Q: What does HSE06 on r2SCAN+rVV10 geometries give for the polar Pca2₁ phase of Hf₀.₅Zr₀.₅O₂ with 3.12 cat.% Mg and compensating vacancies on 1.56% of O sites ((001) thin film, +3% epitaxial strain, one Zr₁₆Hf₁₅MgO₆₃ SQS supercell, lowest unconstrained path found for ferroelectric switching of 32 f.u.)?
A: The calculated band gap (at the transition state) is 5.2 eV.

Task: estimate the HSE06 on r2SCAN+rVV10 geometries result for monolayer PbSnSeTe in the SnS structure (Sn, Te above, Pb, Se below) (polar initial guess, then relaxed) (remark: not checked against measurements).
Answer: calculated band gap 1.0 eV

Q: What does HSE06 on r2SCAN+rVV10 geometries give for layered hexagonal (held flat) AlN with As on 8.33% of the anion sites (no applied stress or strain, modeled with an Al₄₈N₄₄As₄ cell) (remark: this method missed its lab check)?
A: The calculated band gap (counting any defect levels) is 2.8 eV.

Q: What does HSE06 on r2SCAN+rVV10 geometries give for beryllium- and germanium-codoped wurtzite AlN, with 12.5% and 12.5% of cation sites occupied, respectively (stress-free, one Al₃₆Be₆Ge₆N₄₈ SQS, homogeneous ferroelectric reversal along the path through the layered-hexagonal nonpolar reference)?
A: The calculated band gap (at the transition state) is 3.2 eV.

Task: estimate the HSE06 result for t-phase Hf₀.₅Zr₀.₅O₂ (P42/nmc) with 18.8% Ho (cation-site basis) and 4.69% compensating O vacancies (O-site basis) (fully relaxed Hf₁₃Zr₁₃Ho₆O₆₁ supercell, one special quasi-random structure) (remark: not checked against measurements; the tetragonal cell is distorted, and is tetragonal only on average; nearer to cubic than to tetragonal; 4f levels left out).
Answer: calculated band gap (counting any defect levels) 5.6 eV

Task: estimate the HSE06 on r2SCAN+rVV10 geometries result for rock salt ZnO with Sc on 8.33% of the cation sites and compensating vacancies on 4.17% of the cation sites (stress-free, one quasi-random Zn42Sc4O48 cell) (remark: this method missed its lab check).
Answer: calculated band gap (counting any defect levels) 3.1 eV

Q: What does DD-PBE0 on r2SCAN+rVV10 geometries give for a (100) superlattice of anatase TiO2 and SiO2 (2 and 1 cation planes in turn, stress-free, space group P1) (remark: not checked against measurements)?
A: The calculated band gap is 3.9 eV.

Task: estimate the optB86b-vdW result for a parallel-aligned van der Waals bilayer of MoSi₂N₄ with an AbBcBbA bottom layer and a BcCaCcB top layer (strain: +4% biaxial, stacking order: bottom → top, anions: uppercase) (remark: not checked against measurements).
Answer: calculated band gap 0.8 eV